DFT (PBEsol) run on HfOS [P213] finished: V/N = 14.9 Å3/atom
DFT (PBEsol) run on Si2 Ta1 Zr1 [R-3m, rhombohedral], +1% equibiaxial strain in (0001) finished: V/N = 17.8 Å3/atom